DFT results

Compound	System	Theory	Remark	Result
Si(100)-(2×1), with one OH and one H on each dimer, and every OH on the same side of the row	band of the Hf-O stretch of O bonded to Hf and Si (mixed with the motion of the slab's own bonds; Si-O stretch of O bonded to Hf and Si; one mode per cell) at the reacting site after the step O-H* + Hf(NEtMe)4 → O-Hf(NEtMe)3* + HNEtMe, 1.2 nm² cell	PBEsol	not checked against measurements; the product may have lower forms	infrared band strength per cell for out-of-plane polarisation 6.4 km/mol
OH-terminated α-cristobalite SiO₂(101) with 4.9 single Si-OH groups per nm²	band of the Ta-O stretch of OH bonded to Ta (mixed with the bend of OH bonded to Ta; the higher in wavenumber of 2 such; one mode per cell) at the reacting site before the step Ta-O-H* + HfCl4 → Ta-O-HfCl3* + HCl (earlier: TaCl5 binds at O-H and loses Cl as HCl, then H2O replaces the grafted group's Cl with OH, releasing HCl (four times)), lateral cell size 1.6 nm²	PBEsol	not checked against measurements	infrared band strength per cell for out-of-plane polarisation 39 km/mol
clean (110) surface of molybdenum	band of the O-C stretch of CH2 bonded to two Mo and O (one mode per cell) at the reacting site after the step OMe* → H2C=O* + H* (earlier: OMe is adsorbed alone), lateral cell size 1.1 nm²	PBEsol	not checked against measurements; the product may have lower forms	infrared band strength per cell for out-of-plane polarisation 0.4 km/mol
hydroxylated monoclinic HfO2(-111), with 2.3 terminal OH and 2.3 bridging OH per nm²	band of the twist of CH2 bonded to two C (mixed with the twist of CH2 bonded to C and Si; one mode per cell) at the reacting site after the step O-H* + Si(nPr)Cl3 → O-Si(nPr)Cl2* + HCl, 1.3 nm² cell	PBEsol	not checked against measurements; the product may have lower forms	infrared band strength per cell for out-of-plane polarisation 0.2 km/mol
hydroxyl-covered wurtzite-type ZnO(0001) with 5.6 bridged OH groups per nm²	band of the bend of OH bonded to Hf and Zn (the higher in wavenumber of 2 such; one mode per cell) at the reacting site after the step O-H* + HfCl4 → O-HfCl3* + HCl, lateral cell size 1.1 nm²	rev-vdW-DF2	not checked against measurements; the slab has an unscreened polarization field; the product may have lower forms	infrared band strength per cell for out-of-plane polarisation 22 km/mol
a-InGaZnO₄ (6.9 OH/nm²)	band of the Ga-O stretch of OH bonded to Ga (one mode per cell) at the reacting site before the step O-SiH2(NEt2)* + H2O → O-SiH2(OH)* + HNEt2 (earlier: SiH2(NEt2)2 binds at O-H and loses NEt2 as HNEt2), lateral cell size 1.2 nm²	PBEsol	not checked against measurements; one small patch, and a learned potential made the glass	infrared band strength per cell for out-of-plane polarisation 14 km/mol
(0001)-oriented α-Al₂O₃ with a hydroxylated surface (15.3 bridging OH sites/nm²)	band of the antisymmetric Mo-O stretch of O bonded to two Al and Mo (mixed with the skeletal bend at Al bonded to six O; one mode per cell) at the reacting site before the step O-H* + (O)2MoF4* → (O)3MoF3* + HF (earlier: MoF6 binds at O-H and loses F as HF, then the grafted group loses F as HF to another O-H), lateral cell size 1.4 nm²	rev-vdW-DF2	not checked against measurements; less sure, as it couples to atoms that were held	infrared band strength per cell for out-of-plane polarisation 23 km/mol
clean (0001) surface of ruthenium	band of the antisymmetric Si-C stretch of CH3 bonded to Ru and Si (one mode per cell) at the reacting site before the step Cl* + SiMe3* → SiMe3Cl (earlier: SiMe3Cl dissociates at its bond to Cl), lateral cell size 1.0 nm²	rev-vdW-DF2	not checked against measurements	infrared band strength per cell for out-of-plane polarisation 0.1 km/mol
β-Si₃N₄(101̄0) (NH₂: 4.5 nm⁻², NH: 4.5 nm⁻²)	band of the Si-N stretch of NH2 bonded to Hf and Si (mixed with the rock of NH2 bonded to Hf and Si; one mode per cell) at the reacting site after the step N-H* + HfCl4 → N-HfCl3* + HCl, lateral cell size 1.3 nm²	PBEsol	not checked against measurements; the product may have lower forms; rough, from few k-points	IR intensity per cell summed over both in-plane directions 26 km/mol
AlN(0001) surface with 75% of the surface Al sites terminated by NH₂ and 25% by NH₃	band of the wag of NH2 bonded to Al (mixed with the torsion of NH3 bonded to Al; torsion of NH2 bonded to Al; the 4th highest in wavenumber of 4 such; 2 modes per cell), lateral cell size 1.0 nm²	PBEsol	not checked against measurements; the slab has an unscreened polarization field; rough, from few k-points	IR intensity per cell summed over both in-plane directions 110 km/mol
ZnS(110) (B3 structure) with a partially dissociated H₂S layer (1:1 with surface Zn, one-third present as SH + H)	band of the skeletal bend at Mo bonded to Cl, two O and S (one mode per cell) at the reacting site after the step S-H* + MoO2Cl2 → S-MoO2Cl* + HCl, lateral cell size 1.2 nm²	r2SCAN+rVV10	not checked against measurements; the product may have lower forms	infrared band strength per cell for out-of-plane polarisation 0.0 km/mol
clean (111) surface of iridium	band of the antisymmetric deformation of CH3 bonded to N (the lower in wavenumber of 2 such; 2 modes per cell) at the reacting site before the step SiMe3* → SiMe2* + Me* (earlier: SiMe3(NMe2) dissociates at its bond to NMe2), lateral cell size 1.0 nm²	r2SCAN+rVV10	not checked against measurements	infrared band strength per cell for out-of-plane polarisation 0.5 km/mol
dimerized 2×1 (100) surface of Si₀.₅Ge₀.₅ with one hydrogen atom chemisorbed on each dimer atom	band of the C-C stretch of CH3 bonded to C (mixed with the N-C stretch of CH2 bonded to C and N; the lower in wavenumber of 2 such; 2 modes per cell) at the reacting site after the step Si-H* + Hf(NEtMe)4 → Si-Hf(NEtMe)3* + HNEtMe, lateral cell size 1.2 nm²	PBEsol	not checked against measurements; one random arrangement of the alloy; the product may have lower forms	infrared band strength per cell for out-of-plane polarisation 3.6 km/mol
O-capped TiN(111), 1 ML O at next-layer N sites, H on one O in three	band of the antisymmetric Si-C stretch of CH3 bonded to Si (mixed with the rock of CH3 bonded to Si; 2 modes per cell) at the reacting site after the step O-H* + SiMe3(NMe2) → O-SiMe3* + HNMe2, lateral cell size 0.9 nm²	r2SCAN+rVV10	not checked against measurements; an idealized termination; the product may have lower forms	infrared band strength per cell for out-of-plane polarisation 0.0 km/mol
clean monoclinic ZrO₂(1̄11) surface	band of the symmetric Hf-O stretch of O bonded to Hf and two Zr (mixed with the skeletal bend at Zr bonded to seven O; one mode per cell) at the reacting site after the step HfCl3* → HfCl2* + Cl* (earlier: HfCl4 dissociates at its bond to Cl), lateral cell size 1.3 nm²	PBEsol	not checked against measurements; the product may have lower forms	infrared band strength per cell for out-of-plane polarisation 89 km/mol
clean (111) surface of rhodium	band of the rock of CH3 bonded to Al and Rh (the lower in wavenumber of 2 such; one mode per cell) at the reacting site after the step AlMe3 → AlMe2* + Me*, lateral cell size 1.0 nm²	rev-vdW-DF2	not checked against measurements; the product may have lower forms	infrared band strength per cell for out-of-plane polarisation 1.6 km/mol